{"compound": "CoCl₂(101̄4) facet", "system": "reaction Co(CH3CN)* + 2 Cl* → Co vacancy + CoCl2(CH3CN)(g) at a top Co atom (originally bonded to 5 Cl), 1.49 nm² cell", "method": "HSE06-D3(BJ)//r²SCAN+rVV10", "remark": "not checked against measurements", "energy to desorb the etch product [eV]": 2.86}
{"compound": "adsorbed SnH₄ on hydroxylated alpha-Al₂O₃(0001), 15.3 bridging OH/nm²", "system": "coverage 0.73 per nm², intact", "method": "r²SCAN+rVV10", "d_min(Sn_ads···O_surf), nonbonded [Å]": 3.02, "maximum change in Sn–H bond length upon adsorption [Å]": 0.016}
{"compound": "one Ir atom on free-standing monolayer 1H-WS2 with two neighbouring S vacancies in the upper face", "method": "r²SCAN+rVV10", "remark": "not checked against measurements; the highest hop lies on one face, not in the crossing", "crossing barrier from the upper face to the lower face, with the landed adatom as initial state [eV]": 4.07, "penetration barrier from below, relative to the landing site [eV]": 1.43}
{"compound": "O vacancy near the interface of Hf₀.₅Zr₀.₅O₂/SiO₂ on Si(001)", "system": "3.7 Å into the amorphous Hf0.5Zr0.5O2 from interface 3, the second interface of SiO2 with Hf0.5Zr0.5O2, at a site bonded to 2 Hf + 1 Zr", "method": "HISS", "remark": "one site in one model; a lower structure may be missing; the same calculation in HSE06 missed its lab check", "ε(+2/0) − E_VBM, Si [eV]": 0.75}
{"compound": "tetragonal (P42/nmc) HfO2 with Al on 12.5% of the cation sites, Ti on 6.25% of the cation sites and compensating vacancies on 3.12% of the O sites", "system": "stress-free, one quasi-random Hf26Al4Ti2O62 cell", "method": "r²SCAN+rVV10", "remark": "this method missed its lab check; the tetragonal cell is distorted, and is tetragonal only on average", "average low-frequency dielectric constant at constant strain": 25.9, "lowest principal clamped static permittivity ε^S": 18.9, "intermediate principal value of the clamped static dielectric tensor": 28.2, "largest principal static relative permittivity ε^S": 30.7}
{"compound": "one extra H2O molecule (intact or dissociated into two OH groups) in amorphous In-Ga-Zn-O (In:Ga:Zn = 3:1:1)", "system": "at a site beside a void where it rests at charge 0 as two hydroxyls, with O bonded to In at 2.18 Å, In at 2.25 Å, In at 2.27 Å, and O bonded to In at 2.20 Å, In at 2.21 Å", "method": "HISS", "remark": "a learned potential made the glass; not checked against measurements, and a related check on crystals missed; one site in one model", "dissociation energy ΔE_diss (intact molecule → two hydroxyls) [eV]": -0.47}
{"compound": "clean Cu(111)", "system": "C atom (bonded to 2 H and 2 C; one of 2 alike) of intact adsorbed BuSH, coverage 1.14 per nm²", "method": "r²SCAN on r²SCAN+rVV10 geometries", "remark": "the hole is probably overscreened in this small cell", "final-state Bader charge of C, including the core-hole charge [e]": -1.07, "adsorbate's uptake of Bader electrons in response to core ionisation (overstates the charge transfer)": 0.37}
{"compound": "cubic GaAs (gallium(III) arsenide)", "space_group": "F4̄3m", "system": "interstitial Ni at the core of the 30° Shockley partial dislocation with Ga core atoms, Burgers vector 1/6⟨112⟩, line along ⟨110⟩, glide plane (111), core structure: glide set, with its core atoms paired along the line, one defect per 16.0 Å of line", "method": "r²SCAN", "dNN(Ni), bulk, q = 0 [Å]": 2.39, "Löwdin partial charge of Ni in the bulk for the 0 charge state [e]": 0.48, "V_rel in bulk (charge state 0) [Å3]": 7.4}
{"compound": "amorphous In-Zn oxide (In:Zn = 1:1)", "system": "Zn atom (neighbours O at 2.03, 2.05, 2.06 and 2.08 Å; H at 1.82 Å; nearest metal Zn at 2.97 Å; 1.82 Å from the defect) at interstitial H (charge 0; as H on metal; nearest metals Zn at 1.8 Å, Zn at 1.8 Å, Zn at 2.9 Å, Zn at 3.1 Å and In at 3.6 Å)", "method": "LAK on r²SCAN geometries", "remark": "a learned potential made the glass; the isotropic part lacks core polarization; this form is never the stable one in HSE06", "isotropic ⁶⁷Zn hyperfine coupling constant [MHz]": -38.8, "smallest-magnitude principal value of the ⁶⁷Zn hyperfine tensor [MHz]": -27.5, "principal ⁶⁷Zn hyperfine coupling constant of intermediate magnitude [MHz]": -36.3, "largest-magnitude principal component of the zinc-67 hyperfine interaction [MHz]": -52.6}
{"compound": "SiClN(CH₃)₂* on Si-terminated PtSi(011) (setting with b < a < c)", "method": "rev-vdW-DF2", "remark": "this method missed its lab check", "formation energy against CH₄(g), NH₃(g), SiH₄(g), HCl(g) and H₂(g) [eV]": -0.78}
{"compound": "tetragonal MoSi₂ (molybdenum disilicide)", "space_group": "I4/mmm", "system": "C11b structure, in shear on (001) along [100], other stresses relaxed", "method": "RPBE", "remark": "the same calculation in r2SCAN missed its lab check", "ideal shear strength (first maximum of the true stress) [GPa]": 33.0}
{"compound": "PH₃/freestanding 1L-MoS₂ with V_S in the top S plane at a concentration of 1 per 16 sites of that plane", "system": "coverage 0.72 per nm², intact", "method": "r²SCAN+rVV10", "net QTAIM charge of the adsorbate [e]": 0.00, "vacuum-level change caused by the adsorbate [eV]": -0.12}
{"compound": "added Cu atom in a-TeO₂", "system": "charge +1, mean over cells", "method": "HSE06 on r²SCAN geometries", "remark": "not checked against measurements; a learned potential made the glass", "migration barrier over 10 Å from the lowest-energy site [eV]": 0.95}
{"compound": "the aqueous oxidation of the Si-H bond of Si(SiH3)2(OH)-H (a cluster model of silicon) by peracetic acid", "system": "3 further explicit waters, etchant at 1 mol/L, multistep oxidation", "method": "PBE0-D3(BJ)/SMD//B3LYP-D4", "remark": "this method missed its lab check", "G(product complex) − G(separated reactants) at 25 °C [kJ/mol]": -420.5}
{"compound": "a-SiO₂ on a-InGaZnO₄", "system": "Zn atom (bonded to 4 O at 1.93 to 2.06 Å; 5.5 Å into the amorphous InGaZnO4 from the interface) in a stack", "method": "HSE06 ΔSCF", "remark": "atoms' shifts narrowly missed their lab check; one small model of the interface", "Zn 2p CLS vs. mean BE inside a-InGaZnO₄ [eV]": -0.14}
{"compound": "P21/c monoclinic phase of ZrO₂ with Dy dopants at 18.8% of cation sites and charge-neutralizing O vacancies at 4.69% of sites", "system": "stress-free, one quasi-random Zr26Dy6O61 cell", "method": "r²SCAN+rVV10", "remark": "not checked against measurements", "pseudocubic lattice parameter, shortest axis [Å]": 5.207, "intermediate-length cell edge in the pseudocubic setting [Å]": 5.240, "longest pseudocubic lattice constant [Å]": 5.343}